DFT results

Calculations on CH2CH(CH2)O* + O* → CH2CH(CH)O* + OH* on Pt(111) with optB88-vdW//rev-vdW-DF2 (remark: the same calculation in rev-vdW-DF2 missed its lab check) yield an activation barrier from the separately adsorbed reactants of 1.41 eV.
With optB88-vdW//rev-vdW-DF2, we obtain for the reaction Ir(EtCp)* + O* → Ir* + cyclo[C(CH2CH3)(O)CHCHCHCH]* on Ir(100) (remark: the same calculation in rev-vdW-DF2 missed its lab check; only an estimate, as no saddle converged) an activation barrier from the separately adsorbed reactants of 2.71 eV.
Calculations on Al(N(CH3)2)2* + NiCl2* → Al(N(CH3)2)2Cl* + NiCl* on the Al-terminated Ni2Al3(10-11) surface with r2SCAN+rVV10//rev-vdW-DF2 (remark: the same calculation in rev-vdW-DF2 missed its lab check) yield an activation barrier from the separately adsorbed reactants of 0.76 eV.
With rev-vdW-DF2, we obtain for *MoF5 + *H → *MoF4 + *HF over Mo/N-terminated β-phase Mo2N(001) (remark: this method missed its lab check; the path's real top is probably higher; only an estimate, as no saddle converged) an activation barrier from the separately adsorbed reactants of 1.64 eV.
Calculations on RuF5* + H* → RuF4* + HF* on Ru(0001) predosed to 11.8 H per nm² (slab area 1.02 × 10⁻¹⁴ cm² per cell) with optB88-vdW//rev-vdW-DF2 (remark: the same calculation in rev-vdW-DF2 missed its lab check on clean surfaces' barriers; only an estimate, as no saddle converged) yield an activation barrier from the separately adsorbed reactants of 1.56 eV.
Calculations on the reaction TiI4* + SiCl3* → TiI3* + SiCl3I* on Si-terminated C49-TiSi2(021) (axes a < c < b) with rev-vdW-DF2 (remark: this method missed its lab check; the surface itself rearranges; the barrier may be too low, as DFT didn't follow the whole path) yield an activation barrier from the separately adsorbed reactants of 1.49 eV.
Calculations on AlH3I* + ZrI3* → ZrHI3* + AlH2I* on the Al-terminated (110) surface of D0₂₃ ZrAl3 with r2SCAN+rVV10//rev-vdW-DF2 (remark: the same calculation in rev-vdW-DF2 missed its lab check) yield an activation barrier from the separately adsorbed reactants of 0.19 eV.
Calculations on Al(CH3)3* + RhCl(CO)2* → Al(CH3)3Cl* + Rh(CO)2* on Rh(100) with r2SCAN+rVV10//rev-vdW-DF2 (remark: the same calculation in rev-vdW-DF2 missed its lab check; DFT didn't follow the whole path; the top lies below the separated reactants or products) yield an activation barrier from the separately adsorbed reactants of -0.08 eV.
With RPBE//rev-vdW-DF2, we obtain for the MoO2Cl2* + Si* → MoO2Cl* + SiCl* step on Si-terminated Mo3Si(110) bearing a Si precoverage of 8.9 atoms per nm² (slab area 1.35 × 10⁻¹⁴ cm² per cell) (remark: an adsorbed state may be short-lived; the surface itself rearranges; the layer rearranges into a higher form than its reference, and a lower one may exist; a lower path, on which other bonds change too, may exist; further bonds break past the saddle) an activation barrier from the separately adsorbed reactants of 0.85 eV.